Q: What does B3LYP-D4/C-PCM with 12 explicit outer waters give for [Ge(C2H2O3)(OH)3]⁻(aq) (trigonal bipyramidal, singlet, ligand bound by 1 alcohol O and 1 carboxyl O; ligand, in any protonation state: glycolate)?
A: The mean bond length from Ge to the ligand's alcohol O is 1.831 Å, the mean bond length from Ge to the ligand's carboxyl O is 2.024 Å, the mean bond length from Ge to hydroxide is 1.814 Å, the number of hydrogen bonds donated to the outer waters is 3 and the number of hydrogen bonds accepted from the outer waters is 9.